Q³ α-cristobalite SiO2(101) surface (4.9 SiOH nm⁻²), band of the umbrella of CH3 bonded to Si (3 modes per cell) at the reacting site before the step O-SiMe3* + Al2Me6 → O-Al2Me5* + SiMe4 (earlier: SiMe3(NMe2) binds at O-H and loses NMe2 as HNMe2), 1.6 nm² cell by r²SCAN+rVV10 (remark: such values missed their lab check in r2SCAN+rVV10) → harmonic wavenumber of the band's lowest mode 1268 cm-1, harmonic wavenumber of the band's highest mode 1279 cm-1
hydroxylated (-111)-oriented monoclinic HfO2 surface with 2.3 × 10¹⁴ terminal and 2.3 × 10¹⁴ bridging OH per cm², band of the C-H stretch of CH bonded to two C and Hf (10 modes per cell) at the reacting site after the step O-H* + HfCp2Cl2 → O-Hf(C5H5)2Cl* + HCl, 1.3 nm² cell by r²SCAN+rVV10 (remark: such values missed their lab check in r2SCAN+rVV10; the product may have lower forms) → harmonic wavenumber of the band's lowest mode 3180 cm-1, harmonic wavenumber of the band's highest mode 3234 cm-1